## elemental selenium (space group P3_121, No. 152), neutral Se_i center, 27-atom cell, from the pure elements
revPBE results
remark: doubtful: it includes the strain energy of another functional's geometry
defect formation energy: 3.09 eV

## GaBAs2 (space group R3m, No. 160), neutral As_Ga center, 28-atom cell, from the pure elements
DFT (LDA) results
remark: doubtful: it includes the strain energy of another functional's geometry
defect formation energy: 1.86 eV

## hexagonal lanthanum sesquioxide, neutral V_O center (4-fold site), 30-atom cell, La-rich
DFT-PBEsol results
defect formation energy: 0.81 eV

## PdPtGe (space group P1, No. 1), neutral V_Pt center (site 2 of 3), 27-atom cell, from the pure elements
DFT (r2SCAN) results
remark: doubtful: it includes the strain energy of another functional's geometry
defect formation energy: 0.51 eV

## YScAlN3 (space group P3m1, No. 156), neutral V_N center (next to 3 Sc and 3 Y), 24-atom cell, from the pure elements
DFT-PBE results
defect formation energy: 3.85 eV

## LaPb3 (space group P4/mmm), neutral H interstitial, under +1% of biaxial strain in the (001) plane, 32-atom cell, La-rich
DFT-PBEsol results
defect formation energy: 0.57 eV

## pyrite-type germanium(IV) oxide, neutral O_i center, 24-atom cell, O-rich
DFT-PBEsol results
defect formation energy: 4.61 eV

## MgHgS2 (space group P-4m2, No. 115), neutral Mg_i center, 32-atom cell, from the pure elements
PBE+D3(BJ) results
remark: doubtful: it includes the strain energy of another functional's geometry
defect formation energy: 0.02 eV

## Mo2SSe3 (space group P3m1, No. 156), neutral V_Mo center (next to 6 Se), 24-atom cell, from the pure elements
PBE+D3(BJ) results
defect formation energy: 5.21 eV

## Nb3Te4 (space group P63/m), neutral Te-on-Nb antisite, 28-atom cell, Nb-rich
DFT-PBEsol results
defect formation energy: 3.10 eV

## MoTe2, neutral Te-on-Mo antisite in a sheet, 36-atom cell, Te-rich
SevenNet-0 (machine-learned potential) results
defect formation energy: 0.45 eV

## Cd3Zn3Se2Te4 (space group P3m1, No. 156), neutral V_Te center (site 3 of 4), 36-atom cell, from the pure elements
DFT-PBEsol results
defect formation energy: 3.07 eV